Computed values

r²SCAN predicts that As2 Ba1 Ge1 O8 in C2/m has a volume per atom of 14.0 Å^3/atom.

SevenNet-0 (machine-learned potential) predicts that Gd3 O1 Zn1 in R-3m has a θ_D from elastic constants of 251.3 K.